First-principles data

cubic RhCo<sub>7</sub> (space group Fm-3m, No. 225), platinum atom occupying a rhodium lattice site, 1 out of 4
functional: DFT (r2SCAN)
lattice constant a: 7.154 Å
mean distance from the doped site to its 12 nearest neighbours: 2.542 Å
change in volume per atom: 0.341 %

tetragonal Ag<sub>3</sub>In (space group I4/mmm, No. 139), (100) facet, slab thickness = 4.2 Å
functional: DFT (PBEsol)
surface energy: 0.97 J/m2

rhombohedral ordered Cs<sub>2</sub>S<sub>0.5</sub>Se<sub>0.5</sub> (space group R-3m, No. 166), tellurium atom occupying a sulfur lattice site, 1 out of 4
functional: DFT (LDA)
remark: doubtful: it includes the strain energy of another functional's geometry
substitution energy: 0.26 eV

monoclinic RbIn<sub>5</sub>S<sub>8</sub> (space group C2/m, No. 12), phosphorus atom occupying a sulfur lattice site (site 4 of 4), 1 out of 16
functional: DFT (r2SCAN)
net spin moment of the cell: 1 μB
largest spin moment on one atom: 0.416 μB